{"formula": "CuCrO₄", "sg": "P-1", "case": "temperature: 300, grain: 20", "xc": "Boltzmann equation in PET-OMat, on a structure that the potential relaxed and DFT didn't", "remark": "without scattering by spins", "bb component of the lattice thermal conductivity tensor at room temperature (BTE with MLIP force constants) [W/m-K]": 2.01, "κ_ph ∥ c (300 K, BTE, ML potential) [W/m-K]": 2.45, "mean phonon thermal conductivity κ_ph at room temperature and 20 nm grain size from the Boltzmann transport equation with a machine-learned interatomic potential [W/m-K]": 1.53}
{"formula": "PbZrO4", "sg": "P2/c", "xc": "an optimally tuned hybrid with spin-orbit coupling", "calculated E_gap [eV]": 3.6}
{"formula": "antifluorite Li2Se", "sg": "Fm-3m", "xc": "Meep, on r2SCAN with the gap of HSE06", "wire grid polarizer contrast ratio at 193 nm [dB]": 36.5, "TM transmittance of the wire-grid polarizer at 193 nm [%]": 17}
{"formula": "RbLaSi(CN2)4", "sg": "I-4", "xc": "DFT-HSE06", "calculated E_gap [eV]": 5.8}
{"formula": "sinhalite (MgAlO(BO₃))", "xc": "DFT-r2SCAN", "formation enthalpy [eV per atom]": -3.0}
{"formula": "Y₂TeS₂", "sg": "Immm", "xc": "DFT-HSE06", "calculated E_gap [eV]": 2.6}
{"formula": "Cu₂BeGeSe₄", "sg": "I-4", "xc": "DFT-HSE06", "volume [Å³/atom]": 20}
{"formula": "V₄C₃", "sg": "Cmmm", "xc": "linear response in r2SCAN", "electron-phonon coupling parameter λ_el-ph": 0.49}
{"formula": "V5Ga2C3", "sg": "R-3m", "case": "(10-11) surface", "xc": "DFT-r2SCAN", "surface energy [J m⁻²]": 2.3}
{"formula": "TlLaSe2", "sg": "R-3m", "xc": "G0W0 from r2SCAN (with r2SCAN's spin-orbit coupling added)", "calculated E_g^dir (G0W0+SOC) [eV]": 2.75, "calculated direct QP gap minus fundamental QP gap (G_0W_0, SOC included) [eV]": 0.36}
{"formula": "PoO₂", "sg": "Fm-3m", "case": "(110) surface plane", "xc": "r2SCAN+rVV10", "surface energy [J m⁻²]": 0.8}
{"formula": "Ca₃PbSe₄", "sg": "Pmmm", "xc": "strained cells' stresses (r2SCAN+rVV10)", "P-wave modulus (AMSET input) [GPa]": 99}
{"formula": "AlB2-type TiB₂", "sg": "P6/mmm", "case": "(10-12) surface plane", "xc": "DFT-r2SCAN", "workfunction [eV]": 4.1, "expt.": "TiB2 (P6/mmm): work function = 3.95 eV (Richardson constant A = 35 A/cm2/K2, thermionic emission)"}
{"formula": "IrSbTe", "sg": "P2₁3", "xc": "r2SCAN+D4", "volume [Å³/atom]": 22}
{"formula": "Y₂VO₅", "sg": "C2/c", "xc": "r2SCAN+U", "calculated E_gap [eV]": 1.2}
{"formula": "Co₃Ni₈", "sg": "C2/m", "xc": "r2SCAN, harmonic", "r²SCAN maximum phonon frequency ω_max [cm-1]": 299, "min. cell-doubling phonon freq. (r2SCAN, imaginary as negative) [cm-1]": 60, "r2SCAN ratio of the top to the bottom of the first phonon gap (1 if gapless)": 1, "harmonic ρc_v(298 K) from r2SCAN [MJ/(m³·K)]": 3.581}
{"formula": "CaNiIn₂", "sg": "Cmcm", "xc": "r2SCAN+rVV10", "formation enthalpy [eV per atom]": -0.4}
{"formula": "Mg₂ZrSn", "sg": "P4/nmm", "xc": "DFT-r2SCAN", "energy width of the hyperbolic regime [eV]": 0.00, "C*_ab": 6, "lightness in CIE L*a*b* colour space": 78.5, "a* (CIE 1976 L*a*b*)": 0.00, "b* component in CIE L*a*b* color space": -6, "minimum principal-axis plasma energy ħω_p,min [eV]": 3.65}
{"formula": "In2AlN3", "sg": "Cmc21", "xc": "r2SCANh", "volume [Å³/atom]": 13}
{"formula": "Y₂Ni₁₂P₇", "sg": "P-6", "xc": "DFT-r2SCAN", "magnetic moment per atom [μB/atom]": 0.0}
{"formula": "Nb₂Pd₃Se₈", "sg": "Pbam", "xc": "perturbation theory (r2SCAN)", "high-frequency dielectric constant used as input to AMSET": 14.6}
{"formula": "V3Sn", "sg": "Pm-3n", "xc": "DFT-r2SCAN", "max. atomic moment [μB]": 1.51, "saturation magnetisation μ_0M_s [T]": 0.00, "magnitude of the spin polarisation P at the Fermi energy [%]": 0.00, "energy by which FM order is favored over the best competing order [meV per magnetic atom]": -56}
{"formula": "K2NiF4-type La₂CoO₄", "xc": "DFT-r2SCAN", "shear modulus [GPa]": 71, "Young's modulus [GPa]": 185}
{"formula": "UFe₂Si₂", "sg": "I4/mmm", "xc": "DFT-r2SCAN", "magnetic moment per atom [μB/atom]": 0.4}